Calculated properties

When PtV7 (#139) is calculated with HSE, the K_0 is 232 GPa.
When zinc tantalate (ZnTa2O6) (#5) is calculated with MACE-MPA-0 (machine-learned potential), the K_0 is 93 GPa.